Simulation summary

When an O atom (bonded to 1 Ga and 3 Zn; 3.30 Å from the defect) at an O vacancy (charge 0; the missing O was bonded to 4 Zn; nearest metals Zn at 1.6 Å, Zn at 1.7 Å, Zn at 1.7 Å, Zn at 2.0 Å and Zn at 3.1 Å) in amorphous Ga-Zn oxide (Ga:Zn = 1:5) is calculated with HSE06 on r2SCAN geometries (remark: such values missed their lab check; a learned potential made the glass), the quadrupole coupling C_Q of ¹⁷O is 4.03 MHz.